{"formula": "ZrCl₄ precursor or reactant on a fluorinated monoclinic HfO₂(1̄11) surface with 18.3 fluorine atoms per nm²", "case": "non-dissociative adsorption, θ = 0.76 nm⁻²", "xc": "r2SCAN+rVV10", "remark": "not checked against measurements; partly dissociated, with a bond stretched by over 18%; the surface is metastable, as it has a lower form", "ΔE_ads (negative means binding) [eV]": -0.94}
{"formula": "M-phase (P21/c) ZrO₂ (1̄01) film with 8 layers of metal ions and vacuum on both sides", "case": "each face losing 1 O per 35 Å² and gaining 2 F for every O lost", "xc": "r2SCAN+rVV10", "remark": "not checked against measurements", "mean bond length in cation plane 1 from each surface, averaged over both sides [Å]": 2.080, "mean bond length in cation plane 2 from each surface, averaged over both sides [Å]": 2.144, "mean bond length in cation plane 3 from each surface, averaged over both sides [Å]": 2.144, "mean bond length in cation plane 4 from each surface, averaged over both sides [Å]": 2.143}
{"formula": "Mg + Ti system (two neutral atoms in free space)", "case": "lowest-lying state found, central collision (b = 0), energy in the centre-of-mass frame", "xc": "scalar-relativistic ωB97M-V", "remark": "not checked against measurements", "apsis of the collision at 1000 eV [Å]": 0.4195, "apsis of the collision at 3000 eV [Å]": 0.2638}
{"formula": "adsorbed HCl on the Si-terminated (011) facet of IrSi (axes chosen so that b < a < c)", "xc": "r2SCAN+rVV10//rev-vdW-DF2", "remark": "the same calculation in rev-vdW-DF2 missed its lab check", "binding energy to the surface (negative if bound) [eV]": -0.39}
{"formula": "La-doped wurtzite AlN with La on 33.3% of cation sites", "case": "(0001) film, 0% biaxial strain, one Al₃₂La₁₆N₄₈ SQS, single-domain", "xc": "r2SCAN+rVV10", "e33^clamped-ion [C/m²]": -0.74, "piezoelectric tensor component e33, internal-displacement contribution [C/m²]": 1.89, "clamped-ion component C33 of the elastic tensor [GPa]": 337}
{"formula": "HfO₂:Mg (Pca2₁, 3.12% cation-site substitution, 1.56% of O sites vacant for charge balance)", "case": "Hf₃₁MgO₆₃ SQS (one configuration), (111) film strained biaxially by +2%, collective polarization reversal with role reversal of polar and spacer layers", "xc": "GGA-PBEsol", "remark": "the same calculation in r2SCAN+rVV10 missed its lab check; another path to the same state is lower; real films switch at far lower fields", "intrinsic Ec from the steepest slope of the path (forward) [MV/cm]": 14.0, "backward intrinsic coercive field (maximum-slope estimate from the switching path) [MV/cm]": 11.8}
{"formula": "O(2×2)/Ru(0001) (θ = 0.25 ML, hcp hollow)", "case": "reaction Pt(MeCp)Me3 → C9H15Pt* + H* (dissociative adsorption), 1.01 nm² slab cell", "xc": "rev-vdW-DF2//r2SCAN+rVV10", "remark": "not checked against measurements", "precursor-state adsorption energy before reaction (negative = bound) [eV]": -1.00, "overall reaction energy, from the separated reactants to the product [eV]": -0.20, "ΔE_rxn from the separated reactants to the product, at the most favourable site found [eV]": -0.55}
{"formula": "AlPd", "sg": "P2₁3", "case": "Al lattice sites left vacant at random, 12% of Al sites, equivalent to 6.2 per 100 total lattice sites", "xc": "GGA-PBEsol", "RMS atomic displacement from lattice sites [Å]": 0.05, "largest principal strain against the perfect crystal at equal volume (in any cell, uncertain by up to 2 points) [%]": 0.3}